formula  case  method  result
Mo-doped nonpolar orthorhombic Hf0.5Zr0.5O2 (Pbcn) with 12.5% Mo and 6.25% compensating vacancies, both as fractions of the cation sites  unstressed, disorder represented by a single Zr14Hf12Mo4O64 quasirandom cell  r²SCAN+rVV10  effective CN of Mo 5.0; average first-shell bond length of Mo 1.870 Å; effective CN of Hf 6.1; average first-shell bond length of Hf 2.100 Å; effective CN of Zr 5.9; average first-shell bond length of Zr 2.110 Å
antipolar Pbca HfO2 with cation-site fractions of 12.5% Mo and 6.25% compensating vacancies  unstressed, disorder represented by a single Hf26Mo4O64 quasirandom cell  r²SCAN+rVV10  effective CN of Mo 5.3; average first-shell bond length of Mo 1.921 Å; effective CN of Hf 6.7; average first-shell bond length of Hf 2.124 Å; effective CN of O 3.1; average first-shell bond length of O 2.085 Å